First-principles data

formula & symmetry & case & theory & remark & result \\
\hline
AlNiPdTi(110) surface & F-43m, cubic & 12.8 Å slab & PBEsol & - & density of states within about 0.2 eV of the Fermi energy 0.763 states/eV per atom \\
ScIrGa2 & Cmcm & (110) surface, 3.8 Å film & HSE06 & doubtful & density of states within about 0.2 eV of the Fermi energy 0.356 states/eV per atom \\
AlPt5(110) surface & P4/mmm, tetragonal & 9.8 Å slab & rev-vdW-DF2 & - & density of states within about 0.2 eV of the Fermi energy 1.066 states/eV per atom \\
LaBaSi2(100) surface & Cmcm, orthorhombic & 4.6 Å slab & PBEsol & doubtful & density of states within about 0.2 eV of the Fermi energy 0.936 states/eV per atom \\
GaMg3(111) surface & Pm-3m, cubic & 12.5 Å slab & HSE06 & doubtful & density of states within about 0.2 eV of the Fermi energy 0.336 states/eV per atom \\
Ag2RuSc3 & - & (110) film, approximately 9 Å thick, indexed in the unit cell of the ordered structure & HSE06 & - & density of states within about 0.2 eV of the Fermi energy 0.619 states/eV per atom \\
In3AsS2 & Immm, orthorhombic & - & LDA & - & density of states within about 0.2 eV of the Fermi energy 0.265 states/eV per atom \\
PtZr3N & Cmcm, orthorhombic & - & optPBE-vdW & - & density of states within about 0.2 eV of the Fermi energy 0.532 states/eV per atom \\
Hf2PdCu & P4/mmm & (110) surface, 4.6 Å film & HSE06 & - & density of states within about 0.2 eV of the Fermi energy 1.070 states/eV per atom \\
Y2IrNi & P21/m & (100) surface, 5.2 Å film & PBEsol & - & density of states within about 0.2 eV of the Fermi energy 0.734 states/eV per atom \\
MnTiSb(100) surface & P4/nmm, tetragonal & 8.1 Å slab & r²SCAN & doubtful & density of states within about 0.2 eV of the Fermi energy 0.508 states/eV per atom; DOS spin polarization near EF 14.30 %; highest spin magnetic moment among all atomic sites 2.532 μB \\
MnSc6As2 & P-62m, hexagonal & - & TASK & - & density of states within about 0.2 eV of the Fermi energy 0.587 states/eV per atom \\
TaFeTe2 & P3m1 & sheet, 3 layers & r2SCAN+rVV10 & - & density of states within about 0.2 eV of the Fermi energy 0.217 states/eV per atom; DOS spin polarization near EF -85.31 %; highest spin magnetic moment among all atomic sites 1.472 μB \\
SnTiNb2S8 & C2 & sheet, 1 layer & rVV10 & - & density of states within about 0.2 eV of the Fermi energy 0.364 states/eV per atom \\
Mo5V4Ta(101) surface & P4/mmm, tetragonal & 9.0 Å slab & TASK & - & density of states within about 0.2 eV of the Fermi energy 0.808 states/eV per atom \\
IrRh3 & Pm-3m & (111) surface, 4.4 Å film & r2SCAN+SOC & - & density of states within about 0.2 eV of the Fermi energy 1.534 states/eV per atom \\
AgPt2Sc4(10-11) surface & R-3m, rhombohedral & 7.9 Å slab & PBEsol & - & density of states within about 0.2 eV of the Fermi energy 1.073 states/eV per atom \\
BiAu(10-10) surface & P63/mmc, hexagonal & 15.9 Å slab & HSE06 & - & density of states within about 0.2 eV of the Fermi energy 0.327 states/eV per atom \\
GaCoSc2 & - & (110) film, ca. 9 Å thick, outermost gallium exchanged for copper & HSEsol & - & density of states within about 0.2 eV of the Fermi energy 0.673 states/eV per atom \\
Ru2Co2NiAl5 & Amm2 & (010) surface, 8.1 Å film & HSE12s & - & density of states within about 0.2 eV of the Fermi energy 0.315 states/eV per atom; DOS spin polarization near EF 6.77 %; highest spin magnetic moment among all atomic sites 1.956 μB \\
ScNb2B4 & Immm & (010) surface, 5.0 Å film & HSE06 & - & density of states within about 0.2 eV of the Fermi energy 0.557 states/eV per atom \\
AuNi(001) surface & P4/nmm, tetragonal & 6.9 Å slab & LDA & - & density of states within about 0.2 eV of the Fermi energy 1.169 states/eV per atom; DOS spin polarization near EF -65.44 %; highest spin magnetic moment among all atomic sites 0.552 μB; MCA energy (positive for easy-axis anisotropy) 0.347 meV per atom; E_MCA/A of the film (> 0 for easy axis) 2.845 mJ/m²; element-resolved orbital moment for the most magnetic element 0.053 μB \\
ZrNi4P2 & P42/mnm & (001) surface, 3.5 Å film & PBEsol & - & density of states within about 0.2 eV of the Fermi energy 0.932 states/eV per atom \\
Bi2Pd4Ca3(001) surface & C2/m, monoclinic & 8.9 Å slab & r²SCAN & - & density of states within about 0.2 eV of the Fermi energy 0.316 states/eV per atom \\